Calculated properties

Be5Pt in F-43m
functional: HSE12
computed energy gap: 0.41 eV

Cd2Zn5Se7 in R3m
functional: HSE12s
computed energy gap: 1.95 eV

CdSc2O in R3m, lattice fixed to that of MgSc2O
functional: HSE03
computed energy gap: 0.00 eV

Cu2InGaO4 in C2/m
functional: r²SCAN-L
computed energy gap: 0.68 eV

MgHg3S2Se2 in R-3m, on the lattice of MgPb3S2Se2
functional: BEEF-vdW
computed energy gap: 0.00 eV

V4ZnC2Sb in P-6m2
functional: r²SCAN+SOC
computed energy gap: 0.00 eV

Mg2V2O7 in P-1
functional: r²SCAN
computed energy gap: 3.11 eV

rhombohedral perovskite KNbO3, under biaxial strain of +1% in the (10-10) plane, other dimensions fixed
functional: RS-DDH
computed energy gap: 4.08 eV

CoSnF6 in R-3
functional: HSE
computed energy gap: 4.15 eV

Ba2Pt2Zn in R-3m, lattice fixed to that of Ba2Rh2Zn
functional: GGA-PBEsol
computed energy gap: 0.00 eV

FePd2Cu in P4/mmm, -0.75% axial strain in the [001] direction
functional: HSE
computed energy gap: 0.00 eV

Tl2Sn2S3 in C2/m
functional: CAM-B3LYP
computed energy gap: 3.09 eV